First-principles data

Ga₄SnSb₂Te (space group Fmm2) was studied in r²SCAN, where its G_Hill equals 29.25 GPa, its Young's modulus (Voigt–Reuss–Hill average) equals 72.79 GPa, its Poisson's ratio (Hill) equals 0.244, its v_L (polycrystal) equals 3.992 km s⁻¹, its transverse elastic wave velocity in the polycrystal equals 2.322 km s⁻¹ and its Debye temperature derived from elastic moduli equals 248.5 K.
Cu substituting for Co in Zr5CoPb3 (space group P63/mcm) (1 in 4) was studied in HISS, where its mean density of states in a window of roughly ±0.4 eV centred on E_F equals 0.620 states/eV per atom.
Within vdW-DF-cx, a neutral Na-on-La antisite defect (Na_La) (site 1 of 2) in NaLa₂TaO₆ (space group R3) (30-atom simulation cell) (remark: doubtful: the cell, or its vacuum, may be too small for this result) is found to have a highest spin moment of any atom of 0.694 μ_B.
The (1 1 0) surface plane of TaIrZn₂ (space group F4̄3m) (13.1 Å thick film) was studied in r²SCAN, where its mean NN distance equals 2.608 Å, its height difference between the highest and lowest nuclei in the film equals 12.46 Å and its shortest interatomic distance d_min equals 2.521 Å.